Compound, Space group, System, Theory, Ionization potential [eV]
AgGeNbO5(100) surface, "C2/c, monoclinic", "top layer O, then O and AgGeNbO, from the bulk band edges", HSE, 6.67
Mg3Yb4H14(20-21) surface, "P-62m, hexagonal", "top layer H (out of 5 H), then H, from the bulk band edges", r²SCAN, 2.77